DFT results

crystal & symmetry & system & method & result \\
\hline
ilmenite-type magnesium metagermanate & - & ion: Cu, by: interstitial, directions: 1 & HSE06 (on a learned potential's structures, which DFT didn't relax again where its forces were small, with any size correction from that potential's own relaxations, and in HSE06's lattice) & lowest barrier to long-range interstitial Cu migration with the HSE06 hybrid functional 0.92 eV \\
Ruddlesden–Popper FFeO$_3$Sr$_2$ & - & - & r²SCAN+U & net magnetic moment μ 0.00 μB/atom \\
tungsten sulfide selenide (WSeS) & No. 58 & - & r²SCAN+rVV10 & shear modulus 39 GPa; modulus of elasticity 96 GPa \\
Ag$_6$CaO$_8$ & No. 200 & - & r²SCAN & shear modulus 21 GPa; modulus of elasticity 59 GPa \\
Ba3Ge8Si4O27 & C2 & Cr on Ge's site & derived from HSE06, and from the study of a defect (r²SCAN, against HSE06's band edges) & Cr acceptor level depth from the VBM or CBM, whichever is closer 1.81 eV \\
Ag$_2$HfPt$_3$Se$_6$ & No. 164 & - & r²SCAN+rVV10 & crystallographic density D$_x$ 9.68 g/cc; E$_{hull}$ (compound itself excluded from the hull) 30 meV atom⁻¹; cohesive energy of the solid 4.57 eV atom⁻¹ \\
dicalcium diarsenate (Ca$_2$As$_2$O$_7$) & No. 227 & - & HSE & mean atomic volume 10.6 A^3/atom \\
O$_8$Sn$_5$ & No. 14 & - & HSE & computed direct gap E$_g$^dir 2.27 eV \\
Dy$_2$NiSn$_6$ & No. 225 & - & r²SCAN & crystallographic density D$_x$ 8.22 g/cc; density of states at the Fermi energy 0.599 per eV per atom \\
BeO$_9$Si$_4$ & No. 77 & - & HSE & computed energy gap 7.17 eV \\
AsCs$_5$Mo$_4$O$_{16}$ & No. 1 & - & r²SCAN & crystallographic density D$_x$ 4.02 g/cc; E$_{hull}$ (compound itself excluded from the hull) 50 meV atom⁻¹; cohesive energy of the solid 4.97 eV atom⁻¹ \\
NbSTa & No. 129 & - & r²SCAN & bulk elastic modulus 86 GPa \\